DFT results

| Formula | System | Method | Remark | Quadrupole coupling C_Q of ¹¹⁵In [MHz] | Field-gradient asymmetry η |
|---|---|---|---|---|---|
| amorphous InGaZnO4 (cooled at 270 K/ps) | In atom (with a share of the trapped electrons; neighbours O at 2.11, 2.14 and 2.37 Å; nearest metal In at 3.08 Å; 1.81 Å from the defect) at an O vacancy (charge 0; the missing O was bonded to 2 In and 1 Ga; nearest metals In at 1.7 Å, In at 1.8 Å, Ga at 2.4 Å, Ga at 3.5 Å and In at 3.7 Å) | LAK on r2SCAN geometries | such values missed their lab check, which had only other elements; a learned potential made the glass; includes a lasting rearrangement of the glass | 385 | 0.59 |